First-principles data

A surface Mg atom (bonded to 5 O, and to O of the adsorbate; level with the adsorbate-free surface's top heavy atom; one of 2 alike) beside intact adsorbed H2O2 on bare MgO(100) surface (adsorbed at a surface density of 0.71 × 10¹⁴ per cm²) was studied in r2SCAN+rVV10, where its shortest Mg-O bond distance equals 2.06 angstrom, its longest Mg–O bond length equals 2.21 angstrom and its magnesium–oxygen bond distance to the adsorbate equals 2.35 angstrom.